Crystal & Symmetry & System & Theory & Remark & Result \\
\hline
initially bare Al(110), after adsorbing 17.8 F per nm² & - & 0.90 nm² cell & r²SCAN+rVV10 & a rebuilt layer, which a real surface needn't reach & mean F-Al bond distance for added F coordinated to 2 Al 1.837 Å \\
gaseous ZnMe(NCO) & - & name: (isocyanato)(methyl)zinc & ωB97M-V//ωB97X-D3(BJ) & not checked against measurements & vertical IP 10.45 eV; adiabatic ionization energy 10.22 eV; EA (adiabatic) 0.22 eV; E(neutral) − E(anion) at the anion's equilibrium geometry 1.30 eV \\
otherwise H-passivated Si(001)-(2×1) surface & - & band of the antisymmetric deformation of SiH3 bonded to Si (2 modes per cell) at the reacting site after the step Si2H6(g) → Si2H5* + H* (at the two atoms of one dimer (bare Si and bare Ge)), simulation cell of 2.4 nm² & r²SCAN+rVV10 & not checked against measurements; this method's intensities are noisy on Si and Ge, and weak ones by twofold or more; the product may have lower forms & IR band intensity per simulation cell (electric field along the surface normal) 42 km/mol \\
monoclinic hafnium oxide & - & W$_{Hf}$, -1 charge state, S = 3/2, symmetry close to C1 & HSE06 & - & spin population summed over all Hf atoms 0.11 electrons; spin population summed over all O atoms 0.63 electrons; spin population summed over all W atoms 2.26 electrons \\
an adlayer of atomic F on Ni/Si-terminated NiSi(010) (axes b < a < c) & - & 1.16 nm² cell & r²SCAN+rVV10//rev-vdW-DF2 & not checked against measurements & average formation energy per adsorbate at a coverage of 0.9 nm⁻², relative to gas-phase F$_2$ -4.60 eV; average formation energy per adsorbate at a coverage of 3.5 nm⁻², relative to gas-phase F$_2$ -4.61 eV; average formation energy per adsorbate at a coverage of 6.9 nm⁻², relative to gas-phase F$_2$ -4.58 eV \\
surface reaction Al(CH$_3$CH(CH$_3$)O)(CH$_3$)$_2$(ads) → Al(CH$_3$)$_2$(ads) + CH$_3$CH(CH$_3$)O(ads) on Al-terminated γ-TiAl(110) & - & - & r²SCAN+rVV10//rev-vdW-DF2 & this method puts whole depositions too far uphill; the slab's lower magnetic state isn't used & reaction energy relative to isolated adsorbed species, without coadsorbate interactions 0.60 eV \\
TiCl$_3$ on (131)-oriented C54 TiSi$_2$ with a mixed Si/Ti terminating layer (crystal axes chosen so that a < b < c) & - & - & r²SCAN+rVV10//rev-vdW-DF2 & the same calculation in rev-vdW-DF2 missed its lab check on binding energies & harmonic Gibbs free energy of adsorption at 10 Pa and 200 °C -3.08 eV; harmonic Gibbs free energy of adsorption at 10 Pa and 300 °C -2.80 eV; harmonic Gibbs free energy of adsorption at 10 Pa and 400 °C -2.53 eV \\
InGaZnO$_4$ (amorphous) & - & Zn atom (neighbours O at 1.90, 1.90, 1.97 and 2.12 Å; nearest metal Zn at 2.78 Å; 4.67 Å from the defect) at an O vacancy (charge +1; the missing O was bonded to 2 Ga and 1 Zn; nearest metals Ga at 2.3 Å, Zn at 2.7 Å, Ga at 3.2 Å, Ga at 3.3 Å and Zn at 3.5 Å) & r²SCAN & not checked against measurements; a learned potential made the glass; the isotropic part lacks core polarization; this form is never the stable one in HSE06 & ⁶⁷Zn isotropic hyperfine parameter A$_{iso}$ -13.7 MHz; principal ⁶⁷Zn HFCC (smallest in magnitude) -12.6 MHz; intermediate-magnitude principal value of the ⁶⁷Zn hyperfine tensor -13.1 MHz; principal value of A(⁶⁷Zn) with the largest magnitude -15.5 MHz \\
α-alumina & - & Zr$_{Al}$, charge 0, spin 1/2, about C1 symmetry, nucleus: Al with 6 O at 1.84 to 2.01 Å, 3.5 Å from the atom with the most spin & r²SCAN on HSE06 geometries & the isotropic part lacks core polarization & a$_{iso}$(²⁷Al) 25.8 MHz; ²⁷Al anisotropic hyperfine constant b (A∥ = a + 2b) 1.44 MHz \\
β-gallium oxide & C2/m & W$_{Ga}$, q = +3 defects on Ga(oct) sites at 1E20/cm³, excl. free-carrier scattering & HSE06 (partly with r²SCAN force constants) + T-matrix and Boltzmann transport & the same calculation in r2SCAN missed its lab check on dopants that give free carriers; the defect's scattering is probably a little low; the change in the bonds probably reaches beyond the atoms calculated; the longest shear waves are probably too slow & ⟨τ$_{ph}$-def⁻¹⟩ at 1 THz 58 ns⁻¹ \\
the gas-phase ion-pair formation e⁻ + Ag(CO) → Ag⁻ + CO⁺ + e⁻ & - & - & PBE0-D3(BJ)//ωB97X-D3(BJ) & not checked against measurements & thermodynamic threshold (T = 0 K) 12.96 eV \\
aqueous conversion of [TaO(OH)$_3$(H$_2$O)$_2$] and C$_2$H$_5$NO$_2$ into [Ta(C$_2$H$_4$NO$_2$)(OH)$_4$] with elimination of 2 H$_2$O & - & ligand, in any protonation state: acetohydroxamate & ωB97M-V/SMD//B3LYP-D4 with 12 explicit outer waters & not checked against measurements, and ωB97M-V/SMD's mean absolute error on binding constants is 1.8 log units & logarithmic equilibrium constant log K at 25 °C 6.4; standard Gibbs energy of reaction (Δ$_r$G°) at 25 °C -36.4 kJ/mol \\
a-Si$_3$N$_4$ slab terminated by NH$_2$ (4.3 nm⁻²) and NH (4.3 nm⁻²) & - & tetraisopropoxohafnium adsorbed on a full inhibitor layer of acetic acid (bound by AcOH + NH2* → C2H3O2* + NH3; 4.3 per nm²), less one molecule per cell,, supercell area of 1.16 nm² & transition-state theory on ωB97M-V//r²SCAN+rVV10 & not checked against measurements; crowded by its periodic images; one patch of a glass that a learned potential made; the slab has a lower form; with estimated vibrations & E$_a$(molecular desorption, 250 °C) in the Arrhenius rate law 1.49 eV; log10 of the rate constant for non-dissociative desorption in s⁻¹ at 150 °C 5.5; log10 of the rate constant for non-dissociative desorption in s⁻¹ at 250 °C 8.9; log10 of the rate constant for non-dissociative desorption in s⁻¹ at 350 °C 11.2 \\
2L SnSe$_2$ with antiparallel AbC-AcB stacking order & - & +2% equibiaxial strain, bottom-up stacking notation, uppercase anions & rev-vdW-DF2 & not checked against measurements; sensitive to the choice of valence shells & vertical separation between the closest atomic planes of neighboring layers 2.790 Å \\
amorphous SiO2 with 4.1 OH per nm² & - & N atom (in C10H31N5Ta; bonded to 2 C and Ta; one of 4 alike) of reacted Ta(NMe2)5 (turned into C10H31N5Ta (with H from the slab, on O)), coverage 0.69 per nm² & r²SCAN ΔSCF on r²SCAN+rVV10 geometries & its lab check passed, but had no case like this; one small patch, and a learned potential made the glass; the surface is metastable, as it has a lower form; other products may be lower & N 1s XPS binding energy referred to the vacuum level of the surface before adsorption and calibrated to a single measured peak 402.74 eV \\
reaction CO* → C* + O* on Al-terminated θ-CuAl2(001) precovered with 10.9 O per nm² & - & A = 1.46 nm² & rev-vdW-DF2 & this method missed its lab check on clean surfaces' barriers; the layer has a lower arrangement that the search missed; the saddle has no imaginary mode on a rigid slab; the surface itself rearranges; the layer rearranges into a higher form than its reference, and a lower one may exist; may include a further rebuilding of the surface; the saddle is mainly another motion than the bond's breaking & coverage-induced shift of the transition-state energy from its clean-surface value, both relative to the gas phase -0.18 eV \\
ZrO$_2$(-111) (monoclinic, fluorinated surface, 18.0 F/nm²) & - & reaction Zr(NMe2)2* + F* + HNMe2(g) → Zr(NMe2)3* + HF(g) at a top Zr atom (originally bonded to already come out onto the surface, 6.4 Å from its site, and has 6 F), for a reconstructed variant of the surface, lateral cell area 1.33 nm² & r²SCAN+rVV10 & not checked against measurements; includes a rearrangement of the surface; the surface has many rebuilt forms, and lower ones may exist; the surface is metastable, as it has a lower form & reaction energy of the ligand's uptake 1.64 eV \\
gaseous RuH(CO)4⁻ & - & singlet, anion of: tetracarbonylhydridoruthenium & ωB97X-D3(BJ) & - & ∠(C–Ru–H)_max 180 deg \\
gaseous ZrCpCl2 & - & name: dichloro(cyclopentadienyl)zirconium & binary-encounter-Bethe (BEB) theory on Hartree-Fock orbitals with an ωB97M-V threshold & not checked against measurements; Hartree-Fock's electronic state may differ from DFT's & total electron-impact ionization cross section at 8 eV 0.156 Å²; total electron-impact ionization cross section at 10 eV 0.471 Å²; total electron-impact ionization cross section at 12 eV 1.25 Å²; total electron-impact ionization cross section at 15 eV 3.65 Å²; total electron-impact ionization cross section at 20 eV 8.27 Å²; total electron-impact ionization cross section at 30 eV 14.6 Å² \\
β-Ga2O3 (C2/m) with Ce on 2.5% of the Ga sites (9.5×10²⁰ cm⁻³) & - & periodic array of neutral dopants, site beside 6 O, at the undoped r2SCAN lattice, no spin-orbit coupling & r²SCAN & not checked against measurements; dopant states pin the Fermi level, so the carrier count is an estimate & mean energy of the minority-spin Ce f level in the conduction band (above the valence band edge) 5.47 eV; bottom of the minority-spin Ce f level in the conduction band (above the valence band edge) 5.19 eV; top of the minority-spin Ce f level in the conduction band (above the valence band edge) 6.04 eV; filling of the minority-spin Ce f level in the conduction band 0.0 %; share on Ce of the minority-spin Ce f level in the conduction band 85 % \\
the gas-phase reaction SiCl3(OPh) → SiCl3 + OPh & - & - & PBE0-D3(BJ) & - & Si-O internuclear distance to the outgoing ligand in the undissociated reactant 1.618 Å; total Wiberg-Mayer bond index to the leaving ligand 0.77; k$_{rel}$ (relaxed force constant) of the bond undergoing dissociation 488 N/m; Σq_Bader over the atoms of the leaving ligand, reactant state -0.80 e; bond snapping energy (electronic, unrelaxed fragments) 433 kJ/mol \\
TeF$_3$⁺ + O + 2e⁻ channel in electron ionization of gaseous TeOF$_3$ & - & - & B2GP-PLYP-D3(BJ)//ωB97X-D3(BJ) & not checked against measurements & thermodynamic threshold (T = 0 K) 11.29 eV \\
clean tungsten (110) surface & - & WOCl4 adsorbed on a full inhibitor layer of butanethiol (bound by BuSH → C4H9* + S* + ½ H2; 2.7 per nm²), less one molecule per cell,, supercell area of 1.48 nm² & r²SCAN+rVV10 & - & d(Cl_ads–W_surf), shortest 2.54 Å; d(O_ads–W_surf), shortest 2.11 Å; minimum adsorbate–surface W–W distance 2.58 Å; vertical distance of the precursor's W above the undisturbed layer's highest heavy atom -2.2 Å; Q$_{Bader}$(adsorbate) -1.77 e \\
the first transition state in the aqueous cleavage of the Si-Ge bond of SiH2(GeH3)-GeH3 (a cluster model of SiGe) by H2F3⁻ & - & 3 further explicit waters, etchant at 1 mol/L, associative path; at this point: Si-F forms and 2 H transfers & B3LYP-D4/C-PCM & - & Si–Ge_LG distance (LG: leaving group) 2.389 Å; modulus of the imaginary frequency ω$_i$ 138 cm⁻¹; forming Si–F bond distance 2.123 Å; angle between the incoming and leaving groups at the reaction center 86 deg \\
one C atom replacing one Si atom 1.9 Å under the Si-terminated (10-12) face of TaSi$_2$ & - & C displaced from the lattice site after relaxation & r²SCAN+rVV10 on rescaled rev-vdW-DF2 geometries & the same calculation in rev-vdW-DF2 missed its lab check on pure metals & energy cost of replacing one silicon atom by carbon, relative to gaseous CH$_4$ less 2 H$_2$ and to solid silicon 3.33 eV; segregation energy E$_{seg}$ with respect to the same type of site at a depth of 4.2 Å (negative if this site is favoured) -1.18 eV \\
gaseous SOCl⁻ & - & anion of: chlorooxosulfur & ωB97M-V//ωB97X-D3(BJ) & a ground state's spin is unsure & ground state multiplicity M 3 \\
gas-phase dissociation HfCl3(Me-amd)⁻ → HfCl2(Me-amd) + Cl⁻ & - & Me-amd: N,N'-dimethylacetamidinato & ωB97M-V//ωB97X-D3(BJ) & not checked against measurements & reaction energy for dissociation at 0 K 2.15 eV \\
aqueous equilibrium [VO3(OH)]²⁻ ⇌ [VO4]³⁻ + H⁺ & - & - & r²SCAN-D4/SMD//B3LYP-D4 with no outer waters and a literature proton hydration energy & the same calculation in ωB97M-V/SMD missed its lab check; the method's mean absolute error on like measurements is 4.0 log units & acid dissociation exponent at 25 °C 24.8 \\
monolayer GeS in the SnS structure & - & zigzag-direction strain of -2%, laterally clamped, geometry optimization from a polar state & LDA & not checked against measurements & lattice parameter (armchair) 3.965 Å; lattice constant along the zigzag direction 3.641 Å; out-of-plane distance Δz between the two surface atomic planes 2.42 Å; armchair-axis polar displacement δ of the metal atoms 0.312 Å; 2D polarization (in-plane) 376 pC/m; Z$_{eff}$ per metal atom over its polar displacement 5.4 e \\
the gas-phase dissociation IrCp(C2Me2) → IrCp + MeC≡CMe & - & C2Me2: 2-butyne & r²SCAN-D4//ωB97X-D3(BJ) & not checked against measurements & bond dissociation energy at 0 K 4.47 eV \\
cubic perovskite SrNbO$_3$ & Pm-3m & crystal structure from r2SCAN & HSE06 + Boltzmann transport with a constant mean free path & not checked against measurements & Δρ$_⊥$/ρ$_0$ (orbital, averaged over three axes, Bλ = 100 T·nm) 0.39 %; Δρ$_⊥$/ρ$_0$ (orbital, averaged over three axes, Bλ = 1000 T·nm) 12 %; longitudinal orbital MR (three-axis average, field × mean free path = 100 T nm) 0.15 %; longitudinal orbital MR (three-axis average, field × mean free path = 1000 T nm) 2.1 % \\
wurtzite Al0.67Sc0.33N with Ga on 8.33% of the cation sites & - & (0001) film at 0% biaxial strain, one quasi-random Al28Sc16Ga4N48 cell, single domain & r²SCAN+rVV10 & not checked against measurements & C$_{11}$ 309 GPa; C$_{12}$ 151 GPa; C$_{13}$ 133 GPa; C$_{33}$ 211 GPa; C$_{44}$ 99 GPa \\